* a-HfO2 functionalized with OH at 6.7 groups/nm², C atom (in a molecule with no bond to the surface; bonded to 2 H and 2 C; one of 2 alike) of intact adsorbed Ru(EtCp)2, coverage = 0.84/nm2: HSE06 ΔSCF on r²SCAN+rVV10 geometries (remark: not checked against measurements; one small patch, and a learned potential made the glass) core-level C 1s binding-energy shift (relative to C bonded to 2 H and 2 C in gaseous Ru(EtCp)2) -0.74 eV
* dried non-crystalline SiO2 with strained, surface-exposed Si and free OH at an areal density of 1.4 nm⁻², C atom (bonded to 3 H and O; one of 3 alike) of intact adsorbed Si(nPr)(OMe)3, coverage = 0.69/nm2: HSE06 ΔSCF on r²SCAN+rVV10 geometries (remark: not checked against measurements; one small patch, and a learned potential made the glass; the surface is metastable, as it has a lower form) core-level C 1s binding-energy shift (relative to C bonded to 3 H and O in gaseous Si(nPr)(OMe)3, a mean over 3 such atoms) 0.71 eV
* Si(100)-(2×1), with one OH and one H on each dimer, and every OH on the same side of the row, C atom (in C4H12NSi; bonded to 2 H, N and C; one of 2 alike) of the adsorbed product of the step O-H* + SiH2(NEt2)2 → O-SiH2(NEt2)* + HNEt2, coverage 0.85 per nm²: HSE06 ΔSCF on r²SCAN+rVV10 geometries (remark: not checked against measurements; the surface is metastable, as it has a lower form; the product may have lower forms) C 1s BE shift vs. the C bonded to C, N and 2 H in bis(diethylamino)silane vapour -0.56 eV
* bare β-Si3N4(10-10), C atom (bonded to 3 H and Si; C-Si 1.86 Å) of intact adsorbed SiMe3Cl, coverage 0.76 per nm²: HSE06 ΔSCF on r²SCAN+rVV10 geometries (remark: not checked against measurements; at best metastable, as a reacted form is lower) C 1s binding energy shift relative to C bonded to 3 H and one Si in gas-phase SiMe3Cl 0.89 eV